Task: estimate the r²SCAN result for Na4Ga4As3P (P1).
Answer: directional harmonic mean hole mass ⟨1/m_h*⟩⁻¹ 0.534 m_0

Q: What does SCAN give for LaLuMgO4 (No. 39) (remark: doubtful)?
A: The directional harmonic mean hole mass ⟨1/m_h*⟩⁻¹ is 1.849 m_0.

Task: estimate the PBEsol result for MoO6Sr3 (No. 14) ((100) plane strained biaxially by +1%) (remark: doubtful).
Answer: directional harmonic mean hole mass ⟨1/m_h*⟩⁻¹ 4.019 m_0

Task: estimate the r²SCAN result for CFO3RbZn (No. 187) (remark: doubtful).
Answer: directional harmonic mean hole mass ⟨1/m_h*⟩⁻¹ 2.405 m_0

Task: estimate the LDA result for LiLuO2 (No. 141) ((110) plane strained biaxially by +1.5%).
Answer: directional harmonic mean hole mass ⟨1/m_h*⟩⁻¹ 0.999 m_0

Task: estimate the SCAN result for Sr4Zr3O10 (I4/mmm) (+3% uniaxial strain along [100], other dimensions held).
Answer: directional harmonic mean hole mass ⟨1/m_h*⟩⁻¹ 1.515 m_0

Q: What does GLLB-SC give for NiAs-type BeSe (under 4 GPa)?
A: The directional harmonic mean hole mass ⟨1/m_h*⟩⁻¹ is 0.402 m_0.

Task: estimate the rVV10 result for C10H7F2N3O (No. 2) (remark: doubtful).
Answer: directional harmonic mean hole mass ⟨1/m_h*⟩⁻¹ 2.263 m_0

Q: What does r2SCAN+D3(BJ) give for C4H6N4O3S2 (P-1) (at 4 GPa) (remark: doubtful)?
A: The directional harmonic mean hole mass ⟨1/m_h*⟩⁻¹ is 4.346 m_0.

Q: What does PBEsol give for CsCu2F4Tl (No. 23)?
A: The directional harmonic mean hole mass ⟨1/m_h*⟩⁻¹ is 2.120 m_0.

Task: estimate the r2SCAN+D3(BJ) result for C18H14O2S2 (No. 2) (remark: doubtful).
Answer: directional harmonic mean hole mass ⟨1/m_h*⟩⁻¹ 1.522 m_0

Q: What does PBEsol give for C24H56BiI9N4 (No. 2) (uniaxial strain ε = -1.5% along [010]) (remark: doubtful)?
A: The directional harmonic mean hole mass ⟨1/m_h*⟩⁻¹ is 3.301 m_0.

Task: estimate the WC result for ordered In0.4Al0.6As0.8Sb0.2 (No. 44) (lattice parameters set to Ga2Al3As4Sb values) (remark: doubtful).
Answer: directional harmonic mean hole mass ⟨1/m_h*⟩⁻¹ 0.185 m_0

Q: What does rVV10 give for C10H10Br4N2Pt (No. 12) (+1.5% shear deformation between [001] and [010]) (remark: doubtful)?
A: The directional harmonic mean hole mass ⟨1/m_h*⟩⁻¹ is 2.692 m_0.

Task: estimate the optB88-vdW result for Cs3NbSe2Te2 (No. 42).
Answer: directional harmonic mean hole mass ⟨1/m_h*⟩⁻¹ 1.192 m_0

Task: estimate the r²SCAN result for Pb2ZnS2Se (Cmc21) (-0.5% biaxial strain in the (001) plane).
Answer: directional harmonic mean hole mass ⟨1/m_h*⟩⁻¹ 0.751 m_0, E_strained − E_unstrained 0.339 meV/atom and mean in-plane stress σ_∥ (positive = tensile) -0.350 GPa

Task: estimate the r²SCAN result for ordered Cd0.375Zn0.625S0.75Se0.25 (No. 156).
Answer: directional harmonic mean hole mass ⟨1/m_h*⟩⁻¹ 0.463 m_0

Task: estimate the PBEsol result for Cd3Mg2O6Zn (No. 10) (uniaxial strain ε = -1% along [010]) (remark: doubtful: the gap is so narrow that the bands may be inverted).
Answer: directional harmonic mean hole mass ⟨1/m_h*⟩⁻¹ 0.761 m_0

Q: What does MN15-L give for ordered MgPbP1.5As0.5 (No. 5)?
A: The directional harmonic mean hole mass ⟨1/m_h*⟩⁻¹ is 0.245 m_0.

Q: What does r2SCAN+D4 give for ordered As2Te1.5S1.5 (No. 8) (remark: doubtful)?
A: The directional harmonic mean hole mass ⟨1/m_h*⟩⁻¹ is 0.594 m_0.

Task: estimate the r2SCAN+rVV10 result for ordered Ba0.5Sr0.5ZrO3 (No. 123) (remark: doubtful).
Answer: directional harmonic mean hole mass ⟨1/m_h*⟩⁻¹ 1.260 m_0

Task: estimate the HSE06 result for BaH5RhSr (No. 44) (remark: doubtful).
Answer: directional harmonic mean hole mass ⟨1/m_h*⟩⁻¹ 1.814 m_0

Task: estimate the HSE06+D3 result for C3H9ClSi (No. 11) (under 0.5 GPa) (remark: doubtful).
Answer: directional harmonic mean hole mass ⟨1/m_h*⟩⁻¹ 1.920 m_0

Task: estimate the AM05 result for Mg2O8Sb2Sr (No. 148).
Answer: directional harmonic mean hole mass ⟨1/m_h*⟩⁻¹ 2.604 m_0

Q: What does rev-vdW-DF2 give for Sn3Br4I2 (P-3m1) (-1% biaxial strain in the (0001) plane)?
A: The directional harmonic mean hole mass ⟨1/m_h*⟩⁻¹ is 1.163 m_0, the E_strained − E_unstrained is 0.694 meV/atom and the mean in-plane stress σ_∥ (positive = tensile) is -0.288 GPa.

Q: What does r2SCAN+rVV10 give for Al5GaInP7 (No. 160) ((0001) plane strained biaxially by +1%)?
A: The directional harmonic mean hole mass ⟨1/m_h*⟩⁻¹ is 0.406 m_0.

Task: estimate the PBEsol result for BeLi2SiTe4 (No. 1) ((001) plane strained biaxially by +4.5%, remaining dimensions unchanged) (remark: doubtful).
Answer: directional harmonic mean hole mass ⟨1/m_h*⟩⁻¹ 0.667 m_0

Q: What does PBEsol give for AgO3Se (No. 11) (remark: doubtful)?
A: The directional harmonic mean hole mass ⟨1/m_h*⟩⁻¹ is 2.834 m_0.

Task: estimate the PBEsol result for ordered In0.5Ga0.25Al0.25O (No. 82).
Answer: directional harmonic mean hole mass ⟨1/m_h*⟩⁻¹ 1.028 m_0

Task: estimate the SCAN result for LaO6Sc2Y (No. 123).
Answer: directional harmonic mean hole mass ⟨1/m_h*⟩⁻¹ 0.726 m_0

Task: estimate the r²SCAN result for At2Cl2Cs2Sn (No. 139) (under 2 GPa).
Answer: directional harmonic mean hole mass ⟨1/m_h*⟩⁻¹ 0.233 m_0

Q: What does PBEsol give for AuF6Rb2Rh (No. 225) (lattice parameters set to Rb2AgRhF6 values) (remark: doubtful)?
A: The directional harmonic mean hole mass ⟨1/m_h*⟩⁻¹ is 4.036 m_0.